Calculated properties

a shorted capacitor of polar (Pca21) Hf0.5Zr0.5O2 (001) between Mo(110) electrodes, 8 cation planes thick, ordered alloy, bcc Mo strained to fit the film, abrupt single-domain model, polarization counted from cubic fluorite, with 1/2 F added for each outermost cation at its top interface, polarized away from the top interface by LDA on r2SCAN+rVV10 geometries (remark: not checked against measurements; includes any change in the interface's reconstruction) -> energy change from the stoichiometric interface (relative to F2 at 0 K, uncorrected) -4.19 eV per F added